* single Cl atom adsorbed on a suspended 2H-WS₂ monolayer: dielectric-dependent range-separated hybrid r2SCAN (remark: such values missed their lab check) ε(+1/0) − E_v 0.49 eV, donor ionization energy (+1/0) 2.44 eV, (+1/0) charge transition level relative to the vacuum level -5.95 eV, acceptor ionization energy (0/-1) 1.61 eV, E_c − ε(0/-1) 1.31 eV, (0/-1) charge transition level relative to the vacuum level -4.82 eV